[GGA-PBE] ordered Ga₀.₂Sc₀.₈N (R3m, #160): E_f = -1.4 eV atom⁻¹
[MACE-MPA-0 (machine-learned potential)] Ba₂PdO₃ (Immm, #71): E_f = -2.1 eV atom⁻¹
[PBEsol+D3] Na2GeO3 (Cmc21): E_f = -1.9 eV atom⁻¹
[GGA-PBE] BiTaSe₄ (I4₁/a, #88): E_f = -0.3 eV atom⁻¹
[GGA-PBE] sulvanite-type Cu₃TaS₄: E_f = -0.6 eV atom⁻¹
[rev-vdW-DF2] Ge₂Sc₂O₅ (P-3m1, #164): E_f = -2.3 eV atom⁻¹
[r2SCAN meta-GGA] AuAg (Imma, #74) (remark: doubtful: it includes the strain energy of another functional's geometry): E_f = -0.1 eV atom⁻¹ [experiment: Ag0.5Au0.5 (alloy, Fm-3m): formation enthalpy = -0.95 kcal/mol, or -0.0412 eV/atom (solid solution)]
[PBE+D3(BJ)] ZrWS₄ (P-6m2, #187): E_f = -1.1 eV atom⁻¹
[r2SCAN meta-GGA] Co₂Ni₂GeSi₃ (Pm, #6) (remark: doubtful: it includes the strain energy of another functional's geometry): E_f = -0.4 eV atom⁻¹
[DFT-LDA] NbWCN (Fdd2): E_f = -0.8 eV atom⁻¹
[DFT-LDA] Ga₇P₆As (R3m, #160): E_f = -0.4 eV atom⁻¹
[SevenNet-0 (machine-learned potential)] ordered Ta₁.₆Nb₀.₄B (C2/m, #12): E_f = -0.5 eV atom⁻¹